First-principles data

Calculations on cyclo[C(CH₂CH₃)CH(O)CHCHCH](ads) + O(ads) → cyclo[C(CHCH₃)CH(O)CHCHCH](ads) + OH(ads) on Rh(100) with r2SCAN+rVV10//rev-vdW-DF2 (remark: the same calculation in rev-vdW-DF2 missed its lab check) yield a reaction barrier referenced to the separately adsorbed reactants of 1.03 eV.